compound & system & theory & remark & lower bound for the imaginary wavenumber at the transition state [cm-1] \\
\hline
F-terminated Si$_{0.5}$Ge$_{0.5}$(100)-(2×1) with one F per dimer atom & etch step F2(g) → F (on a further Si) + F (on the site's own Si), with the surface's Ge-Si and Si-Ge parted (the first reaction of F2 near the Si-Si back bond of (*Ge)(*Si)SiF2; once the site has reacted with 1 F2), at a site with one Si that starts bonded to F at 1.59, F at 1.59, Si at 2.34 and Ge at 2.38 Å, 1.22 nm² cell & r2SCAN+rVV10 & one random arrangement of the alloy; the saddle may be that of another motion; so low a frequency is only rough & 65 \\
bare amorphous Al2O3 & etch step *OH + *OH → *O + H2O(g) (H2O forming from OH and a neighbouring OH; once the site has reacted with 2 HCl), at a site with one O that starts bonded to H at 0.97, Al at 1.85, Al at 1.88 and Al at 2.40 Å, whose 0.97 Å bond breaks, 1.11 nm² cell & r2SCAN+rVV10 & one patch of a glass that a learned potential made; so low a frequency is only rough & 175 \\